Simulation summary

formula	functional	result
B-doped (10^19.5 cm⁻³) GeSi with x_Si = 50% and a growth temperature of 900 °C	our DFT code (r2SCAN)	log10 of the holes per cm³ 19.50; acceptor level 0.0172 eV; supersaturation 0.0751 eV
Si with 45% Ge, doped with 10^15.1 cm⁻³ Zn, grown at 700 °C with 10^−2 bar of hydrogen, annealed at 675 °C	VASP (PBEsol with hybrid band edges)	log10 of the holes per cm³ 15.32; supersaturation -0.272 eV
GaAs grown in a hydrogen ambient (10^−1 bar, 1000 °C, anion share 0.7) with Zn at a doping level of 10^20.25 cm⁻³ and given a post-growth anneal at 475 °C	our DFT code (r2SCAN)	log10 of the holes per cm³ 20.25; acceptor level 0.0222 eV; log10 of the compensating charge per cm³ 16.57; supersaturation -0.402 eV
germanium doped with 10^20.05 gallium atoms/cm³ and 10^20 tin atoms/cm³ at a growth temperature of 610 °C	our DFT code (r2SCAN)	log10 of the holes per cm³ 20.05; acceptor level 0.00847 eV
CuI, doped with 10^15.1 cm⁻³ S, grown at 350 °C with anion share 1	VASP (PBEsol with hybrid band edges)	log10 of the holes per cm³ 19.48; log10 of the compensating charge per cm³ 17.88; log10 of the solubility per cm³ 19.16; supersaturation -0.289 eV
MoSe2 with 5% MoS2, doped with 10^20.05 cm⁻³ Nb, grown at 1100 °C with anion share 0.5	VASP (PBEsol with hybrid band edges)	log10 of the holes per cm³ 19.13; acceptor level 0.149 eV; log10 of the solubility per cm³ 20.74; supersaturation -0.535 eV
ZnTe, doped with 10^17.05 cm⁻³ Cu, grown at 720 °C with anion share 1	VASP (PBEsol with hybrid band edges)	log10 of the holes per cm³ 17.01; acceptor level 0.109 eV; log10 of the compensating charge per cm³ 13.59; supersaturation -0.779 eV
SnSe–35% SnS solid solution with 10^19.86 cm⁻³ Na doping, grown at 480 °C (anion share 1)	our DFT code (r2SCAN)	log10 of the holes per cm³ 20.07; log10 of the compensating charge per cm³ 14.13; log10 of the solubility per cm³ 20.38; supersaturation -0.164 eV
MoS₂ doped to 10^18 cm⁻³ with phosphorus and grown at 635 °C with the anion chemical potential a fraction 0.65 of the way from the anion-poor to the anion-rich limit	VASP (PBEsol with hybrid band edges)	log10 of the holes per cm³ 16.47; log10 of the solubility per cm³ 16.97; supersaturation 0.319 eV
GaAs, doped with 10^19.72 cm⁻³ Be, grown at 1000 °C with anion share 0.7	HSE (33% exact exchange) defect energies in mass action	log10 of the holes per cm³ 19.72; log10 of the compensating charge per cm³ 17.22; supersaturation -0.189 eV
WS2 with 40% WSe2, doped with 10^18 cm⁻³ Nb, grown at 1100 °C with anion share 0.1	VASP (PBEsol)	log10 of the holes per cm³ 17.65; acceptor level 0.0974 eV; log10 of the solubility per cm³ 20.79; supersaturation -1.25 eV
Al-doped 4H-SiC (10^20.15 cm⁻³) grown at 2200 °C with an anion share of 1	VASP (PBEsol with hybrid band edges)	log10 of the holes per cm³ 17.78; log10 of the compensating charge per cm³ 17.76; supersaturation -0.166 eV